Compound; System; Method; Remark; Energy relative to the polar orthorhombic Pca2_1 phase [meV per formula unit]
(La, Ta) co-doped monoclinic ZrO2 (P21/c) with 6.25% La and 6.25% Ta on the cation sites; stress-free, one quasi-random Zr28La2Ta2O64 cell; LDA; not checked against measurements; -20.6